DFT results

When the band of the skeletal bend at Hf bonded to six O (mixed with the skeletal bend at Hf bonded to Cl and six O; antisymmetric Hf-O stretch of OH bonded to two Hf; one mode per cell) at the reacting site after the step O-H* + O-HfCl3* → (O)2HfCl2* + HCl (earlier: HfCl4 binds at O-H and loses Cl as HCl) on amorphous HfO2 with 6.7 OH per nm² (1.2 nm² cell) is calculated with r2SCAN+rVV10 (remark: such values missed their lab check in r2SCAN+rVV10; one small patch, and a learned potential made the glass; the product may have lower forms; less sure, as it couples to atoms that were held), the harmonic wavenumber is 396 cm-1 and the harmonic wavenumber with D in place of H is 386 cm-1.